Computed values

rVV10 gives Mo3SnS7Te (P3m1) (+1% strain along [1-100], no Poisson relaxation) (remark: without LO-TO splitting) a top zone-centre optical mode of 411 1/cm.
GGA-PBEsol gives Ga4Al2P3As3 (P-4m2) (+4.5% strain along [100], no Poisson relaxation) (remark: doubtful) an orientationally averaged electronic relative permittivity εr,∞ of 11.47 and a n∞ (orientational average) of 3.387.
LDA gives Zn4GaGe (Pmmm) a D(E) averaged from about 0.2 eV below to about 0.2 eV above EF of 0.307 states/eV per atom.
HISS+SOC gives PbCd2Te3 (Cc) an electron effective mass m* of 0.68 m_e.
GGA-PBEsol gives In2B4As3Sb3 (P3m1) a mean atomic volume of 20 Å³/atom.
GGA-PBEsol predicts that Zr3TiS8 (R-3m) has a mean atomic volume of 22 Å³/atom.
MS2 predicts that PbNb2GaSb2 (P-4m2) (at the lattice parameters of GeNb2GaSb2) has a D(E) averaged from about 0.2 eV below to about 0.2 eV above EF of 0.363 states/eV per atom.
r²SCAN predicts that Hf2Cr3Mn (R-3m) (+2.4% [11-20] uniaxial strain) has a lowest zone-centre optic mode frequency (negative when imaginary) of 156.1 1/cm.
r2SCAN+D3(BJ) gives TlIn3H4Te4 (P1) a harmonic average of the effective mass of holes over crystal directions of 2.918 m_e.
HSE predicts that Al2BiSbO8 (Cmmm) has a unit-cell parameter a of 6.356 Å, a b-axis length of 6.483 Å, a unit-cell parameter c of 6.158 Å, a crystallographic density Dx of 6.711 g/cm³ and a ⟨dNN⟩ of 1.935 Å.
PET-MAD-S 1.6 (machine-learned potential) predicts that In6AlP7 (I-4m2) has a heat of formation of -0.4 eV per atom.
r²SCAN gives Sc2GeSe4 (C2/m) a lowest zone-centre optic mode frequency (negative when imaginary) of 38.09 1/cm.
GGA-PBEsol gives Zr2VRe (R-3m) a heat of formation of -0.1 eV per atom.
LDA predicts that CdGeP2 chalcopyrite has a computed band gap Eg of 0.9 eV. Experimentally, it has a band gap of 1.8 eV (chalcopyrite, 298 K).
HSE gives MgZrN2 (R-3m) ((0001) plane strained biaxially by +1%) a computed min. direct gap of 3.184 eV.
DD-RSH-CAM gives ordered Sr0.25Ba0.75S (P4/mmm) a computed min. direct gap of 3.762 eV.